Simulation summary

transition-state theory on r²SCAN+rVV10 gives the reaction O-Hf(MeCp)2(OMe)* + H2O + H2O → O-Hf(MeCp)2(OH)* + MeOH + H2O (co-reactant's ligand exchange; following O-H* + Hf(MeCp)2Me(OMe) → O-Hf(MeCp)2(OMe)* + CH4; the grafted Hf is bonded to one O of the surface) on α-cristobalite SiO2(101) with 4.9 Q3 silanols (single Si-OH) per nm² (1.63 nm² cell) (remark: this method missed its lab check on barriers; a higher saddle may lie on the way; the products lie above the transition state) a log10 of the rate constant of crossing the barrier in s⁻¹ (from the adsorbed state, 100 °C) of 1.3, a log10 of the rate constant of crossing the barrier in s⁻¹ (from the adsorbed state, 200 °C) of 3.4, a log10 of the rate constant of crossing the barrier in s⁻¹ (from the adsorbed state, 300 °C) of 4.7 and a log10 of the rate constant of crossing the barrier in s⁻¹ (from the adsorbed state, 400 °C) of 5.7. transition-state theory on HSE06-D3(BJ)//r²SCAN+rVV10 predicts that the reaction SnH2* → Sn* + H2(g) (elimination from an adsorbed fragment; the group's H leaves with one of its own H atoms) bridging neighbouring atoms of two dimers in one row (Ge and Ge) on Ge-terminated Si(001)-(2×1), clean apart from the reaction site, with Ge as the top atomic layer (2.36 nm² cell) (remark: not checked against measurements; the surface rearranged as it relaxed) has a log10 of the rate constant of crossing the barrier in s⁻¹ (from the start of the path, 400 °C) of 6.4, a log10 of the rate constant of crossing the barrier in s⁻¹ (from the start of the path, 600 °C) of 7.9, a log10 of the rate constant of crossing the barrier in s⁻¹ (from the start of the path, 800 °C) of 8.9 and a log10 of the rate constant of crossing the barrier in s⁻¹ (from the start of the path, 1000 °C) of 9.5. transition-state theory on rev-vdW-DF2//r²SCAN+rVV10 predicts that the reaction H* + H* → H2(g) (recombinative desorption) at the two atoms of one dimer (Si-H and Si-H) on H-terminated Si(001)-(2×1) with one subsurface Sn atom directly below the reaction site (2.36 nm² cell) (remark: r2SCAN+rVV10 missed its lab check on barriers) has a log10 of the rate constant of crossing the barrier in s⁻¹ (400 °C) of -4.3, a log10 of the rate constant of crossing the barrier in s⁻¹ (600 °C) of -0.3, a log10 of the rate constant of crossing the barrier in s⁻¹ (800 °C) of 2.3 and a log10 of the rate constant of crossing the barrier in s⁻¹ (1000 °C) of 4.1. transition-state theory on HSE06-D3(BJ)//r²SCAN+rVV10 gives the reaction Ge2H6(g) → GeH3* + GeH3* (dissociative adsorption; the two halves go to facing atoms of two dimer rows) at whichever two nearby dimer atoms give the lowest path (bare Si and bare Si) on adsorbate-free Si(001)-(2×1) strained biaxially by +1.5% in the surface plane (2.44 nm² cell) (remark: r2SCAN+rVV10 missed its lab check on barriers; a barrierless path may exist; a spin crossing wasn't calculated; the path was followed in a higher electronic state) a log10 of the rate constant of crossing the barrier in s⁻¹ (from the adsorbed state, 800 °C) of 10.8 and a log10 of the rate constant of crossing the barrier in s⁻¹ (from the adsorbed state, 1000 °C) of 11.1. transition-state theory on r²SCAN+rVV10 predicts that the reaction SiH4(g) → SiH3* + H* (dissociative adsorption; SiH3 goes to the Al adatom and H to the N rest atom) at an adatom and the nearest rest atom (bare Al and bare N) on AlN(000-1)-(2×2)-Al_ad, clean surface (1.00 nm² cell) (remark: this method missed its lab check on barriers; a lower path may exist) has a log10 of the rate constant of crossing the barrier in s⁻¹ (from the adsorbed state, 1100 °C) of 12.2, a log10 of the rate constant of crossing the barrier in s⁻¹ (from the adsorbed state, 1350 °C) of 12.3 and a log10 of the rate constant of crossing the barrier in s⁻¹ (from the adsorbed state, 1600 °C) of 12.3. transition-state theory on rev-vdW-DF2//r²SCAN+rVV10 gives the reaction O-Si(OEt)3* + H2O → O-Si(OH)(OEt)2* + EtOH (co-reactant's ligand exchange; following O-H* + Si(OEt)4 → O-Si(OEt)3* + EtOH; the grafted Si is bonded to one O of the surface) on a-InGaZnO4 surface, OH coverage 6.9 nm⁻² (1.16 nm² cell) (remark: r2SCAN+rVV10 missed its lab check on barriers; one patch of a glass that a learned potential made; the barrier may be largely the molecule's release from another site) a log10 of the rate constant of crossing the barrier in s⁻¹ (from the adsorbed state, 300 °C) of 1.6 and a log10 of the rate constant of crossing the barrier in s⁻¹ (from the adsorbed state, 400 °C) of 3.2. transition-state theory on r²SCAN+rVV10 gives the etch step *MoBr + *Br → MoBr2(g) (the Mo is an adatom, and takes Br from the terrace) on Mo(110) whose terrace holds 3.6 Br atoms per nm² (1.12 nm² cell) (remark: not checked against measurements; the products lie above the transition state) a log10 of the rate constant of crossing the barrier in s⁻¹ (25 °C) of 7.5, a log10 of the rate constant of crossing the barrier in s⁻¹ (250 °C) of 9.7 and a log10 of the rate constant of crossing the barrier in s⁻¹ (600 °C) of 10.8. transition-state theory on rev-vdW-DF2//r²SCAN+rVV10 gives the reaction Ga (adatom) + In (top layer) → Ga (top layer) + In (adatom) (an adatom's exchange into the top layer) on InP(110) surface without adsorbates (1.47 nm² cell) (remark: not checked against measurements) a log10 of the rate constant of crossing the barrier in s⁻¹ (400 °C) of 4.6, a log10 of the rate constant of crossing the barrier in s⁻¹ (550 °C) of 6.0 and a log10 of the rate constant of crossing the barrier in s⁻¹ (700 °C) of 7.0. transition-state theory on rev-vdW-DF2//r²SCAN+rVV10 gives the reaction O-H* + (O)2Hf(NEtMe)2* → (O)3Hf(NEtMe)* + HNEtMe (later ligand exchange; following O-H* + Hf(NEtMe)4 → O-Hf(NEtMe)3* + HNEtMe and then O-H* + O-Hf(NEtMe)3* → (O)2Hf(NEtMe)2* + HNEtMe; the grafted Hf is bonded to three O of the surface) on hydroxylated monoclinic HfO2(001) with 7.6 bridging OH/nm² (1.06 nm² cell) (remark: r2SCAN+rVV10 missed its lab check on barriers; may be largely strain) a log10 of the rate constant of crossing the barrier in s⁻¹ (100 °C) of 5.7, a log10 of the rate constant of crossing the barrier in s⁻¹ (200 °C) of 7.4, a log10 of the rate constant of crossing the barrier in s⁻¹ (300 °C) of 8.4 and a log10 of the rate constant of crossing the barrier in s⁻¹ (400 °C) of 9.1. transition-state theory on rev-vdW-DF2//r²SCAN+rVV10 predicts that the reaction C2H5* + H* → C2H6(g) (recombinative desorption) at two bonded surface atoms (Ga-C2H5 and N-H) on otherwise clean GaN(10-10) (1.32 nm² cell) (remark: r2SCAN+rVV10 missed its lab check on barriers) has a log10 of the rate constant of crossing the barrier in s⁻¹ (700 °C) of 1.9, a log10 of the rate constant of crossing the barrier in s⁻¹ (900 °C) of 3.9 and a log10 of the rate constant of crossing the barrier in s⁻¹ (1100 °C) of 5.3. transition-state theory on HSE06-D3(BJ)//r²SCAN+rVV10 with a ωB97M-V cluster correction gives the reaction H* + H* → H2(g) (recombinative desorption) at the two atoms of one dimer (Ge-H and Sn-H) on otherwise Cl-covered Ge(001) with a (2×1) reconstruction (2.56 nm² cell) (remark: r2SCAN+rVV10 missed its lab check on barriers; the surface rearranged as it relaxed) a log10 of the rate constant of crossing the barrier in s⁻¹ (300 °C) of -3.4, a log10 of the rate constant of crossing the barrier in s⁻¹ (400 °C) of -0.8 and a log10 of the rate constant of crossing the barrier in s⁻¹ (500 °C) of 1.1. transition-state theory on RPBE//r²SCAN+rVV10 predicts that the etch step (*N)2(*NH)Si(NH2) + HF(g) + HF(g) → (*N)(*NH)SiF(NH2) + *NH + HF(g) (HF breaking the Si-N back bond (to *N), with a second HF as the proton's relay) on NH2/NH-terminated a-Si3N4 (4.3 NH2 nm⁻², 4.3 NH nm⁻²) (at the Si that starts bonded to N at 1.71, N at 1.71, N at 1.81 and N at 1.85 Å, whose 1.81 Å bond breaks, 1.16 nm² cell) (remark: r2SCAN+rVV10 missed its lab check on barriers; a higher saddle may lie on the way; a lower adsorbed state, with the proton already passed, may exist; a proton is already shared or passed in the adsorbed state; its edge-sharing tetrahedra may be unusually reactive; one patch of a glass that a learned potential made; one site of one small amorphous model; the surface is metastable, as it has a lower form) has a log10 of the rate constant of crossing the barrier in s⁻¹ (from the adsorbed state, 25 °C) of -15.2, a log10 of the rate constant of crossing the barrier in s⁻¹ (from the adsorbed state, 250 °C) of -3.3 and a log10 of the rate constant of crossing the barrier in s⁻¹ (from the adsorbed state, 600 °C) of 3.0. transition-state theory on ωB97M-V//r²SCAN+rVV10 gives the reaction O-H* + RuCp2 → O-Ru(C5H5)* + CpH (first ligand exchange) on α-Al2O3(0001), hydroxylated, 15.3 bridging OH groups/nm² (1.37 nm² cell) (remark: r2SCAN+rVV10 missed its lab check on barriers; a lower path may exist) a log10 of the rate constant of crossing the barrier in s⁻¹ (from the adsorbed state, 100 °C) of -37.5, a log10 of the rate constant of crossing the barrier in s⁻¹ (from the adsorbed state, 200 °C) of -26.8, a log10 of the rate constant of crossing the barrier in s⁻¹ (from the adsorbed state, 300 °C) of -19.9 and a log10 of the rate constant of crossing the barrier in s⁻¹ (from the adsorbed state, 400 °C) of -15.0. transition-state theory on r²SCAN+rVV10 predicts that the reaction SiH2Cl* + H* → SiH2* + HCl(g) (elimination from an adsorbed fragment; the group's Cl leaves with the other site's H) at neighbouring atoms of two dimers in one row (Ge-SiH2Cl and Ge-H) on otherwise H-covered Ge(001)-2×1 (2.56 nm² cell) (remark: not checked against measurements; the products lie above the transition state) has a log10 of the rate constant of crossing the barrier in s⁻¹ (from the start of the path, 300 °C) of -9.6, a log10 of the rate constant of crossing the barrier in s⁻¹ (from the start of the path, 400 °C) of -6.1 and a log10 of the rate constant of crossing the barrier in s⁻¹ (from the start of the path, 500 °C) of -3.6. transition-state theory on HSE06-D3(BJ)//r²SCAN+rVV10 predicts that the reaction Ge2H6(g) + H* → GeH3* + GeH4(g) (exchange with a surface group; the two bonds swap partners) at a surface Si atom on H-terminated Si(001)-(2×1) with one subsurface P atom directly below the reaction site (2.36 nm² cell) (remark: not checked against measurements; a lower path may exist; its electronic state is in doubt) has a log10 of the rate constant of crossing the barrier in s⁻¹ (from the adsorbed state, 800 °C) of 4.7 and a log10 of the rate constant of crossing the barrier in s⁻¹ (from the adsorbed state, 1000 °C) of 6.2. transition-state theory on HSE06-D3(BJ)//r²SCAN+rVV10 predicts that the reaction SiHCl3(g) → SiHCl2* + Cl* (dissociative adsorption; SiHCl2 goes to the Ge atom and Cl to the Si atom) at the two atoms of one dimer (bare Si and bare Ge) on otherwise H-covered Si0.75Ge0.25(001)-2×1, strained to the lattice of Si (−1.0%) (2.36 nm² cell) (remark: r2SCAN+rVV10 missed its lab check on barriers; one random arrangement of the alloy) has a log10 of the rate constant of crossing the barrier in s⁻¹ (from the adsorbed state, 800 °C) of 10.6 and a log10 of the rate constant of crossing the barrier in s⁻¹ (from the adsorbed state, 1000 °C) of 10.7. transition-state theory on ωB97M-V//r²SCAN+rVV10 gives the reaction Mg(C5H5)2(g) + H* → MgC5H5* + C5H6(g) (exchange with a surface group; the molecule's C atom bonds to the surface group's H atom, and the rest of the molecule stays on the surface) at a surface N atom on hydrogen-covered In0.25Ga0.75N(000-1) (H on three top atoms in four, 1.11 nm² cell) (remark: not checked against measurements; a higher saddle may lie on the way; a lower path may exist; one random arrangement of the alloy) a log10 of the rate constant of crossing the barrier in s⁻¹ (from the adsorbed state, 700 °C) of -0.2, a log10 of the rate constant of crossing the barrier in s⁻¹ (from the adsorbed state, 900 °C) of 2.1 and a log10 of the rate constant of crossing the barrier in s⁻¹ (from the adsorbed state, 1100 °C) of 3.8. transition-state theory on rev-vdW-DF2//r²SCAN+rVV10 predicts that the reaction F* + H* → HF(g) (recombinative desorption) at an atom of a step's edge and a top atom bonded to it (Si-F and C-H) on otherwise hydrogen-covered (000-1) face of 4H-SiC with bilayer steps (2.62 nm² cell) (remark: r2SCAN+rVV10 missed its lab check on barriers; the products lie above the transition state; the saddle may be that of another motion) has a log10 of the rate constant of crossing the barrier in s⁻¹ (1100 °C) of 0.4, a log10 of the rate constant of crossing the barrier in s⁻¹ (1350 °C) of 2.5 and a log10 of the rate constant of crossing the barrier in s⁻¹ (1600 °C) of 4.1. transition-state theory on r²SCAN+rVV10 gives the reaction O-GaMe2* + N2O → O-GaMe(OMe)* + N2 (oxidant's insertion; following O-H* + GaMe3 → O-GaMe2* + CH4; the grafted Ga is bonded to one O and one OH of the surface) on OH-terminated β-Ga2O3(010) with 5.8 terminal OH/nm² plus 5.8 bridging OH/nm² (1.37 nm² cell) (remark: not checked against measurements) a log10 of the rate constant of crossing the barrier in s⁻¹ (from the adsorbed state, 300 °C) of -5.2 and a log10 of the rate constant of crossing the barrier in s⁻¹ (from the adsorbed state, 400 °C) of -2.5. transition-state theory on HSE06-D3(BJ)//r²SCAN+rVV10 predicts that the reaction Bi (adatom) + P (top layer) → Bi (top layer) + P (adatom) (an adatom's exchange into the top layer) on InP(110) surface without adsorbates (1.47 nm² cell) (remark: not checked against measurements; a lower path may exist) has a log10 of the rate constant of crossing the barrier in s⁻¹ (400 °C) of 1.5, a log10 of the rate constant of crossing the barrier in s⁻¹ (550 °C) of 3.5 and a log10 of the rate constant of crossing the barrier in s⁻¹ (700 °C) of 4.8. transition-state theory on r²SCAN+rVV10 predicts that the reaction Sb (adatom) + Ge (top layer) → Sb (top layer) + Ge (adatom) (an adatom's exchange into the top layer) on unpassivated, adsorbate-free Ge(001) surface, 2×1 (2.56 nm² cell) (remark: not checked against measurements) has a log10 of the rate constant of crossing the barrier in s⁻¹ (300 °C) of 5.4, a log10 of the rate constant of crossing the barrier in s⁻¹ (400 °C) of 6.5 and a log10 of the rate constant of crossing the barrier in s⁻¹ (500 °C) of 7.3. transition-state theory on RPBE//r²SCAN+rVV10 predicts that the ligand transfer F* + Hacac → acac* + HF, which hands acac to a top Hf atom (originally bonded to 6 F) on amorphous HfF4 (1.39 nm² cell) (remark: r2SCAN+rVV10 missed its lab check on barriers; a higher saddle may lie on the way; one site of one small amorphous model; the products lie above the transition state) has a log10 of the rate constant of crossing the barrier in s⁻¹ (from the adsorbed state, 150 °C) of 2.1, a log10 of the rate constant of crossing the barrier in s⁻¹ (from the adsorbed state, 250 °C) of 4.0 and a log10 of the rate constant of crossing the barrier in s⁻¹ (from the adsorbed state, 350 °C) of 5.4. transition-state theory on rev-vdW-DF2//r²SCAN+rVV10 gives the reaction O-H* + SiH3(NiPr2) → O-SiH3* + HNiPr2 (first ligand exchange) on hexagonal wurtzite ZnO(0001) surface hydroxylated with 5.6 bridge-bonded OH per nm² (1.08 nm² cell) (remark: r2SCAN+rVV10 missed its lab check on barriers; a barrierless path may exist; other bonds change too; the polar slab has an unscreened field; the products lie above the transition state) a log10 of the rate constant of crossing the barrier in s⁻¹ (from the adsorbed state, 100 °C) of 11.3, a log10 of the rate constant of crossing the barrier in s⁻¹ (from the adsorbed state, 200 °C) of 11.6, a log10 of the rate constant of crossing the barrier in s⁻¹ (from the adsorbed state, 300 °C) of 11.8 and a log10 of the rate constant of crossing the barrier in s⁻¹ (from the adsorbed state, 400 °C) of 12.0. transition-state theory on RPBE//r²SCAN+rVV10 gives the etch step *ReCl3 + *Cl → ReCl4(g) (the Re is an adatom, and takes Cl from the terrace) on Re(0001) with 3.8 Cl per nm² on its terrace (1.05 nm² cell) (remark: not checked against measurements; a higher saddle may lie on the way; a structure isn't fully relaxed; the path was followed in a higher electronic state; the products lie above the transition state) a log10 of the rate constant of crossing the barrier in s⁻¹ (25 °C) of -0.2, a log10 of the rate constant of crossing the barrier in s⁻¹ (250 °C) of 5.5 and a log10 of the rate constant of crossing the barrier in s⁻¹ (600 °C) of 8.5.